Computed values

r²SCAN gives C$_4$FeLuMn$_3$Sc (C2) a ΔH$_f$ of -0.25 eV per atom.

PET-MAD-S 1.6 (machine-learned potential) gives Cu$_4$GeHf$_3$Si (P$\bar{6}$) a volume of 15.1 Å^3/atom.

r²SCAN gives a Ge dopant on a P site in lacroixite (AlFNaO$_4$P) (1/4 substitution) a calculated widest band gap in the vicinity of the Fermi level of 5.719 eV and a calculated E$_{LUMO}$ − E$_{HOMO}$ of 0.218 eV.

HSE gives WCo5Pt6 (Cmmm) (remark: doubtful: it includes the strain energy of another functional's geometry) a ΔH$_f$ of -0.43 eV per atom.

r²SCAN+rVV10 predicts that Ag substituting for In in wolframite-type InVO4 (P2/c) (1 in 4) has a calculated widest band gap in the vicinity of the Fermi level of 1.166 eV and a calculated E$_{LUMO}$ − E$_{HOMO}$ of 0.000 eV.

LDA gives the (010) surface of Ag2AsSe3 (Imm2) (12.0 Å film) a density of states N(E) averaged over approximately E$_F$ ± 0.2 eV of 0.444 states/eV per atom.

r²SCAN gives BaAuZnIn (R3m) a unit-cell parameter a of 4.603 angstrom and a lattice parameter c of 18.21 angstrom.

GGA-PBEsol gives V4AuSiC2 (P-6m2) a min. optical phonon freq. at Γ (imag. as negative) of 82.50 cm-1.

HISS gives a Bi dopant on a vanadium site in a sheet of PdTe$_4$V (1/6 substitution) a total magnetic moment per cell of 4.111 μ_B and a highest spin magnetic moment among all atomic sites of 1.730 μ_B.

GGA-PBEsol predicts that AgCa$_2$GaSe$_4$ (I$\bar{4}$2m) has a volume of 29.1 Å^3/atom.

optB86b-vdW predicts that a BiSbSc$_2$(010) slab (Pbcm) (10.8 Å thin film) has a workfunction of 4.75 eV.

r²SCAN gives BaLa$_8$Mg$_2$Sr (I4/mmm) a volume of 38.4 Å^3/atom.

GGA-PBEsol gives an Ag$_2$Cu(001) slab (Fmmm) (16.4 Å thin film) an avg. NN distance r$_{NN}$ of 2.668 angstrom, a slab thickness between the outermost nuclei of 14.39 angstrom and a closest atom–atom distance of 2.447 angstrom.

vdW-DF-C09 predicts that Sr substituting for Ca in CaPdF4 (I4/mcm) (1 in 4) (remark: doubtful: it includes the strain energy of another functional's geometry) has a substitution energy E$_{sub}$ of -0.09 eV.

r²SCAN gives neutral Nb on the Se site in InNb$_4$Se$_4$Te$_4$ (F$\bar{4}$3m) (52-atom simulation cell) (remark: doubtful: the cells may differ in a second way, such as a distortion that only some of them made, so their differences needn't come from the stated change) a density of states N(E) averaged over approximately E$_F$ ± 0.4 eV of 0.422 states/eV per atom.

HSE gives an Ag$_2$Br$_4$Pb(110) slab (C2/m) (8.5 Å thin film) a calculated band gap E$_g$ of 3.87 eV.